PBEsol ΔSCF on HSE06 geometries predicts that a C atom (bonded to 1 H at 1.10 Å and 3 Si at 1.86 to 1.87 Å; bonded to the added H; 1.1 Å into the 4H-SiC from the interface) at interstitial H (charge 0; spin moment 1 μB; 0.1 Å into the 4H-SiC from the interface) in a stack of SiO2 on (1-100)-oriented SiC (4H polytype) (remark: atoms' shifts narrowly missed their lab check; one small model of the interface) has an initial-state part of ΔEB(C 1s) w.r.t. the mean EB of interior sites in 4H-SiC with the defect absent of -0.31 eV and a screening contribution to the C 1s binding-energy shift, referenced to the average peak position inside the 4H-SiC without the defect of 0.38 eV.

r2SCAN ΔSCF on r2SCAN+rVV10 geometries predicts that a C atom (bonded to 4 C) of intact adsorbed dicobalt hexacarbonyl tert-butylacetylene on monoclinic ZrO2(-111) hydroxylated to 4.5 bridged OH groups/nm² (coverage 0.75 per nm²) (remark: not checked against measurements; at best metastable, as a reacted form is lower) has an initial-state part of the C 1s shift (relative to C bonded to 4 C in gaseous CCTBA) of 0.12 eV.

r2SCAN ΔSCF on r2SCAN+rVV10 geometries gives a C atom (bonded to 2 O and C) of intact adsorbed CF3COOH on clean (101) face of TiO2 in the anatase structure (coverage 0.86 per nm²) (remark: not checked against measurements) an initial-state contribution to the C 1s core-level shift relative to C bonded to 2 O and C in gas-phase CF3COOH of 0.61 eV.

r2SCAN ΔSCF on r2SCAN+rVV10 geometries gives a C atom (bonded to 3 H and N; C-N 1.45 Å; one of 2 alike) of intact adsorbed Ta(NMe2)5 on bare CoSi2(111), ending in a Si-Co-Si trilayer (coverage 0.91 per nm²) (remark: not checked against measurements; at best metastable, as a reacted form is lower) an initial-state part of the C 1s shift (relative to C bonded to 3 H and N in gaseous Ta(NMe2)5, after adding the adsorbate-free surface's work function) of 2.30 eV.

r2SCAN ΔSCF on r2SCAN+rVV10 geometries gives a C atom (in C3NiO3; bonded to O and Ni; one of 2 alike) of the adsorbed product of the step Ni(CO)4 → Ni(CO)3* + CO on monoclinic HfO2(-111) hydroxylated to 2.3 bridged and 2.3 terminal OH groups/nm² (coverage 0.76 per nm²) (remark: not checked against measurements; the product may have lower forms) a C 1s initial-state CLS relative to the C bonded to O and Ni in the free Ni(CO)4 molecule of -0.42 eV.

r2SCAN ΔSCF on r2SCAN+rVV10 geometries gives a C atom (in C5H7O2; bonded to O and 2 C; one of 2 alike) of reacted acetylacetone (enol) (split into C5H7O2 (on La) and H (on O)) on hydroxylated (0001) surface of hexagonal La2O3 with 10.0 OH groups per nm² (coverage 0.83 per nm²) (remark: not checked against measurements; one of several forms of this termination; the surface is metastable, as it has a lower form; other products may be lower) an initial-state part of the C 1s shift (relative to C bonded to O and 2 C in gaseous Hacac, C-O 1.25 Å, C-C 1.43 to 1.50 Å) of -0.73 eV.

r2SCAN ΔSCF on r2SCAN+rVV10 geometries predicts that a C atom (in C8H13Pt; bonded to H, 2 C and Pt; one of 4 alike) of the adsorbed product of the step Pt(MeCp)Me3 → Pt(MeCp)Me2* + Me* on clean Cu(111) (coverage 1.14 per nm²) (remark: not checked against measurements; the product may have lower forms) has an initial-state part of the C 1s shift (relative to C bonded to H, 2 C and Pt in gaseous Pt(MeCp)Me3, C-C 1.43 Å, C-Pt 2.33 Å, after adding the adsorbate-free surface's work function) of 1.46 eV.

r2SCAN ΔSCF on r2SCAN+rVV10 geometries predicts that a C atom (in C6H18ClSb2Si2; bonded to 3 H and Si; one of 6 alike) of the adsorbed product of the step O-SbCl2* + Sb(SiMe3)3 → O-SbCl(Sb(SiMe3)2)* + SiMe3Cl (earlier: SbCl3 binds at O-H and loses Cl as HCl) on low-cristobalite SiO2 (101) facet terminated by single silanols at 4.9/nm² (coverage 0.61 per nm²) (remark: not checked against measurements; the product may have lower forms) has an initial-state part of the C 1s shift (relative to C bonded to 3 H and Si in gaseous Sb(SiMe3)3) of 0.51 eV.

r2SCAN ΔSCF on r2SCAN+rVV10 geometries predicts that a C atom (in C5H5; bonded to 2 C, and to Si of the surface) of reacted MgCp2 (turned into C10H10ClMg (with Cl from the slab, on Cl and Si)) on Si0.5Ge0.5(100)-2×1 with 1 ML of Cl (one on every dimer atom) (coverage 0.82 per nm²) (remark: not checked against measurements; one random arrangement of the alloy; other products may be lower) has a ΔEIS(C 1s) vs. C bonded to H, 2 C and Mg in gaseous MgCp2 of 1.47 eV.

r2SCAN ΔSCF on r2SCAN+rVV10 geometries predicts that a C atom (bonded to 2 H and 2 C) of intact adsorbed EtCOOH on p(2×2) asymmetric-dimer reconstruction of clean Ge(100) (coverage 0.78 per nm²) (remark: not checked against measurements) has an initial-state part of the C 1s shift (relative to C bonded to 2 H and 2 C in gaseous EtCOOH) of 1.07 eV.

r2SCAN ΔSCF on r2SCAN+rVV10 geometries predicts that a C atom (bonded to 3 H and N; one of 10 alike) of intact adsorbed Ta(NMe2)5 on Si(100)-(2×1), with one OH and one H on each dimer, and every OH on the same side of the row (coverage 0.85 per nm²) (remark: not checked against measurements; the surface is metastable, as it has a lower form) has an initial-state part of the C 1s shift (relative to C bonded to 3 H and N in gaseous Ta(NMe2)5) of 0.10 eV.

r2SCAN ΔSCF on r2SCAN+rVV10 geometries predicts that a C atom (bonded to 3 C) of intact adsorbed Ru(EtCp)2 on clean β-Si3N4(0001) surface (coverage 0.67 per nm²) (remark: not checked against measurements; the surface is metastable, as it has a lower form; partly dissociated, with a bond stretched by over 18%) has an initial-state part of the C 1s shift (relative to C bonded to 3 C and Ru in gaseous Ru(EtCp)2) of 1.99 eV.

r2SCAN ΔSCF on r2SCAN+rVV10 geometries predicts that a C atom (in C6H18N3Ti; bonded to 3 H and N; C-N 1.44 Å) of the adsorbed product of the step Ti(NMe2)4 → Ti(NMe2)3* + NMe2* on clean Ta(110) (coverage 0.81 per nm²) (remark: not checked against measurements; the product may have lower forms) has an initial-state part of the C 1s shift (relative to C bonded to 3 H and N in gaseous Ti(NMe2)4, a mean over 8 such atoms, after adding the adsorbate-free surface's work function) of 1.50 eV.

r2SCAN ΔSCF on r2SCAN+rVV10 geometries gives a C atom (in C4H10N; bonded to 3 H and C; one of 2 alike) of the adsorbed product of the step SiH2(NEt2)2 → SiH2(NEt2)* + NEt2* on bare TiN(100) (coverage 0.86 per nm²) (remark: not checked against measurements; the program warned about the relaxation's electronic state; the product may have lower forms) an initial-state part of the C 1s shift (relative to C bonded to 3 H and C in gaseous SiH2(NEt2)2, after adding the adsorbate-free surface's work function) of 0.06 eV.

r2SCAN ΔSCF on r2SCAN+rVV10 geometries predicts that a C atom (bonded to 3 C) of intact adsorbed Pt(MeCp)Me3 on 0.25 ML O(hcp)/Ru(0001)-(2×2) (coverage 0.99 per nm²) (remark: not checked against measurements; partly dissociated, with a bond stretched by over 18%) has an initial-state part of the C 1s shift (relative to C bonded to 3 C and Pt in gaseous Pt(MeCp)Me3, after adding the adsorbate-free surface's work function) of 0.48 eV and a final-state (screening) part of the C 1s shift (relative to C bonded to 3 C and Pt in gaseous Pt(MeCp)Me3, after adding the adsorbate-free surface's work function) of -2.28 eV.

r2SCAN ΔSCF on r2SCAN+rVV10 geometries predicts that a C atom (bonded to 3 H and C; one of 3 alike) of intact adsorbed dicobalt hexacarbonyl tert-butylacetylene on clean Rh(111) (coverage 1.01 per nm²) (remark: not checked against measurements; partly dissociated, with a bond stretched by over 18%; at best metastable, as a reacted form is lower) has an initial-state part of the C 1s shift (relative to C bonded to 3 H and C in gaseous CCTBA, after adding the adsorbate-free surface's work function) of 0.23 eV.